Calculated properties

amorphous SiO2 with 4.1 Si-CH3 per nm², etch step (*O)2Si(CH3)2 + HF(g) → (*O)2SiF(CH3) + CH4(g) (HF replacing CH3), at the Si that starts bonded to O at 1.64, O at 1.65, C at 1.84 and C at 1.85 Å, whose 1.84 Å bond breaks, 1.45 nm² cell by transition-state theory on HSE06-D3(BJ)//r2SCAN+rVV10 with a CCSD(T) cluster correction (remark: r2SCAN+rVV10 missed its lab check on barriers; may include the release of crowding strain; one patch of a glass that a learned potential made; one site of one small amorphous model) -> log10 of the rate of crossing the barrier in s⁻¹ (from the gas at 1 Torr, per free site, 25 °C) -26.6, log10 of the rate of crossing the barrier in s⁻¹ (from the gas at 1 Torr, per free site, 250 °C) -14.2, log10 of the rate of crossing the barrier in s⁻¹ (from the gas at 1 Torr, per free site, 600 °C) -7.5, log10 of the rate constant of crossing the barrier in s⁻¹ (from the adsorbed state, 25 °C) -22.4, log10 of the rate constant of crossing the barrier in s⁻¹ (from the adsorbed state, 250 °C) -7.9, log10 of the rate constant of crossing the barrier in s⁻¹ (from the adsorbed state, 600 °C) -0.1
clean Si(001)-2×1 at an in-plane strain of +1.5%, reaction SiH4(g) → SiH3* + H* (dissociative adsorption) at the two atoms of one dimer (bare Si and bare Si), cell cross-section 2.44 nm² parallel to the surface by transition-state theory on RPBE//r2SCAN+rVV10 (remark: r2SCAN+rVV10 missed its lab check on barriers) -> log10 of the rate of crossing the barrier in s⁻¹ (from the gas at 1 Torr, per free site, 400 °C) 0.6, log10 of the rate of crossing the barrier in s⁻¹ (from the gas at 1 Torr, per free site, 600 °C) 1.2, log10 of the rate of crossing the barrier in s⁻¹ (from the gas at 1 Torr, per free site, 800 °C) 1.6, log10 of the rate of crossing the barrier in s⁻¹ (from the gas at 1 Torr, per free site, 1000 °C) 1.9